Simulation summary

Si impurity at the Sigma 3 (111) symmetric tilt boundary about [1-10] in bcc W, most stable interstitial site, one solute atom per 0.70 nm² by r2SCAN (remark: this method missed its lab check) → E_seg relative to a substitutional site in bulk W (negative if bound) -1.65 eV
Si segregated to the coincidence interface between W(001) and TiN(001), substituting on the most compressed W site, one solute atom per 0.80 nm², matched at 8:9 surface cells, rotated by 45°, TiN strained by -0.2% and -0.2% by r2SCAN (remark: not checked against measurements; an idealized interface, with no sites tried inside the TiN) → E_seg relative to a substitutional site in bulk W (negative if bound) -1.73 eV